r2SCAN, initial state alone predicts that Y9Sn4Se10 (Cmmm) (element: Sn) has an average tin 3d5/2 XPS binding energy (initial-state estimate) of 484.41 eV and a largest initial-state Sn 3d5/2 core-level shift between any two sites of 0.00 eV.